Calculated properties

Ir2NiCuAl6 in Amm2, under an applied pressure of 2.5 GPa; vdW-DF-C09; density of states N(E) averaged over approximately E_F ± 0.2 eV 0.334 states/eV per atom
Zn6Sn in R-3m; r²SCAN; density of states N(E) averaged over approximately E_F ± 0.2 eV 0.278 states/eV per atom
NbMoB in Cmcm; PBEsol; density of states N(E) averaged over approximately E_F ± 0.2 eV 0.409 states/eV per atom
Nb3Au in Pm-3n, (001) plane strained biaxially by -3.6%; HSE06; density of states N(E) averaged over approximately E_F ± 0.2 eV 0.943 states/eV per atom
Ti3VRh4 in I4/mmm; r²SCAN; density of states N(E) averaged over approximately E_F ± 0.2 eV 0.865 states/eV per atom; DOS spin polarization near E_F 16.11 %; largest atomic spin magnetic moment 1.897 μ_B
KHgCl3 in Pm-3m; r²SCAN; density of states N(E) averaged over approximately E_F ± 0.2 eV 0.096 states/eV per atom; shear modulus (VRH average) 10.75 GPa; Young's modulus (Voigt–Reuss–Hill average) 29.19 GPa; elastic stiffness constant C11 56.14 GPa; elastic stiffness constant C12 23.08 GPa; elastic stiffness constant C44 8.01 GPa
CaNi3Si2 in P6/mmm, (10-10) plane strained biaxially by +2%; WC; density of states N(E) averaged over approximately E_F ± 0.2 eV 0.635 states/eV per atom
Ru2CuAl6 in C2/m; PBEsol; density of states N(E) averaged over approximately E_F ± 0.2 eV 0.212 states/eV per atom
Pd2AuTe6 in P-31m; OFR2; density of states N(E) averaged over approximately E_F ± 0.2 eV 0.514 states/eV per atom
HfV3Mo2Ge4 in Amm2; OFR2; density of states N(E) averaged over approximately E_F ± 0.2 eV 0.804 states/eV per atom
Au5In in P2/m; AM05; density of states N(E) averaged over approximately E_F ± 0.2 eV 0.309 states/eV per atom
Pt2Si in I4/mmm, +1% axial strain in the [110] direction; HSE06; density of states N(E) averaged over approximately E_F ± 0.2 eV 0.211 states/eV per atom; average band velocity magnitude at E_F 12.26 10⁵ m/s; E_strain 1.839 meV atom⁻¹; tension-positive uniaxial stress 3.865 GPa
FeZn6 in Fm-3m, biaxially strained by +3% in the (111) plane, cell otherwise fixed; EV93; density of states N(E) averaged over approximately E_F ± 0.2 eV 0.257 states/eV per atom; DOS spin polarization near E_F 46.31 %
ordered Sr0.5Ca0.5Co2C2 in I422, in the SrCaCo4N4 lattice; r²SCAN+rVV10; density of states N(E) averaged over approximately E_F ± 0.2 eV 0.489 states/eV per atom
V2Pb in I4/mmm, in the V2Sn lattice; rSCAN; density of states N(E) averaged over approximately E_F ± 0.2 eV 0.608 states/eV per atom; average band velocity magnitude at E_F 3.089 10⁵ m/s
HfTaSi in P-62m; WC; density of states N(E) averaged over approximately E_F ± 0.2 eV 0.900 states/eV per atom
CuCo5 in Cmmm, (100) plane strained biaxially by +2.25%; r²SCAN; density of states N(E) averaged over approximately E_F ± 0.2 eV 0.701 states/eV per atom; DOS spin polarization near E_F -62.45 %; largest atomic spin magnetic moment 1.998 μ_B; E_strain 7.906 meV atom⁻¹; direction-averaged in-plane stress σ_ip (positive for tension) 4.733 GPa
Ba2OsP2 in I4/mmm, under an applied pressure of 1 GPa; r²SCAN; density of states N(E) averaged over approximately E_F ± 0.2 eV 0.456 states/eV per atom; DOS spin polarization near E_F -41.76 %; largest atomic spin magnetic moment 0.380 μ_B
C15 NbCr2 in Fd-3m, at 3 GPa; SCAN; density of states N(E) averaged over approximately E_F ± 0.2 eV 1.040 states/eV per atom
Lu2FeO4 in I4/mmm, in the La2FeO4 lattice; r²SCAN; density of states N(E) averaged over approximately E_F ± 0.2 eV 0.243 states/eV per atom; DOS spin polarization near E_F -57.61 %; largest atomic spin magnetic moment 3.367 μ_B
La3Li2Sn2 in Immm, in the La3Zn2Sn2 lattice; PBEsol; density of states N(E) averaged over approximately E_F ± 0.2 eV 1.099 states/eV per atom
YAgSn in P63mc; WC; density of states N(E) averaged over approximately E_F ± 0.2 eV 0.173 states/eV per atom
YCo2Sb2 in I4/mmm; r²SCAN-L; density of states N(E) averaged over approximately E_F ± 0.2 eV 0.400 states/eV per atom; DOS spin polarization near E_F 0.61 %; largest atomic spin magnetic moment 0.807 μ_B
LaLi5 in F-43m; optB86b-vdW (remark: doubtful: the average over energy may be far from the value at the Fermi level itself, and can even change the other way); density of states N(E) averaged over approximately E_F ± 0.2 eV 0.660 states/eV per atom